DFT results

Task: estimate the GGA-PBEsol result for a neutral tin vacancy in trigonal Ca2Pd4InSn in P-3m1 (32-site supercell, all Δμ = 0 relative to the elemental phases) (remark: doubtful).
Answer: formation energy 2.9 eV

Task: estimate the r²SCAN result for a neutral O vacancy (site 1 of 4) in HfTiGe2O8 in Imm2 (24-atom cell, from the pure elements).
Answer: formation energy 4.9 eV

Q: What does DFT-LDA give for a neutral chlorine vacancy (2-fold site) in monoclinic Cd3AsCl2Br in Pm (28-site supercell, all Δμ = 0 relative to the elemental phases) (remark: doubtful: it includes the strain energy of another functional's geometry)?
A: The formation energy is 3.4 eV.

Q: What does MACE-MPA-0 (machine-learned potential) give for a neutral aluminum vacancy (site 3 of 3) in tetragonal Ba2GaAl4Si3 in P-4m2 (40-site supercell, all Δμ = 0 relative to the elemental phases)?
A: The formation energy is 0.6 eV.